First-principles data

the Re–Pb pair (neutral atoms, isolated) (lowest electronic state found, positive if the Pb end is positive) was studied in scalar-relativistic r2SCAN, where its μ at 0.45 Å separation equals -0.84 D, its μ at 0.5 Å separation equals 0.14 D, its μ at 0.6 Å separation equals -1.66 D, its μ at 0.7 Å separation equals -1.40 D, its μ at 0.8 Å separation equals -1.10 D and its μ at 0.9 Å separation equals -1.28 D.

gaseous Al(NMe2)2(OiPr) was studied in PBE0-D3(BJ), where its dipole moment equals 0.89 D, its highest occupied molecular orbital eigenvalue, ε_HOMO equals -5.93 eV, its computed frontier orbital energy gap equals 5.61 eV, its zero point energy equals 691.5 kJ mol⁻¹, its standard absolute molar entropy, 298 K equals 525 J/(mol K) and its strongest infrared absorption peak, harmonic wavenumber equals 2971 cm-1.

gaseous RuMeF (name: fluoro(methyl)ruthenium) was studied in ωB97M-V without VV10//ωB97X-D3(BJ), where its dipole moment equals 2.15 D.

gaseous [Y(NCO)3]2 was studied in PBE0-D3(BJ), where its dipole moment equals 0.12 D, its highest occupied molecular orbital eigenvalue, ε_HOMO equals -8.55 eV, its computed frontier orbital energy gap equals 6.71 eV, its zero point energy equals 208.5 kJ mol⁻¹, its standard absolute molar entropy, 298 K equals 713 J/(mol K) and its strongest infrared absorption peak, harmonic wavenumber equals 2316 cm-1.

the Ne–La pair (neutral atoms, isolated) (lowest electronic state found, positive if the La end is positive) was studied in scalar-relativistic r2SCAN, where its μ at 0.2 Å separation equals -0.69 D, its μ at 0.25 Å separation equals -1.98 D, its μ at 0.3 Å separation equals -1.58 D, its μ at 0.35 Å separation equals -1.44 D, its μ at 0.4 Å separation equals -1.07 D and its μ at 0.45 Å separation equals -0.65 D.

gaseous BiH2(hmds) (hmds: bis(trimethylsilyl)amido) was studied in PBE0-D3(BJ), where its dipole moment equals 1.29 D, its highest occupied molecular orbital eigenvalue, ε_HOMO equals -6.66 eV, its computed frontier orbital energy gap equals 5.78 eV, its zero point energy equals 634.0 kJ mol⁻¹, its standard absolute molar entropy, 298 K equals 577 J/(mol K) and its strongest infrared absorption peak, harmonic wavenumber equals 1792 cm-1.

gaseous Rh(SiH2Cl)CpCl was studied in ωB97X-D3(BJ), where its dipole moment equals 5.64 D.

Within PBE0-D3(BJ), gaseous Zr(NEtMe)4 is found to have a dipole moment of 0.12 D, a highest occupied molecular orbital eigenvalue, ε_HOMO of -5.66 eV, a computed frontier orbital energy gap of 5.41 eV, a zero point energy of 1151.9 kJ mol⁻¹, a standard absolute molar entropy, 298 K of 717 J/(mol K) and a strongest infrared absorption peak, harmonic wavenumber of 2959 cm-1.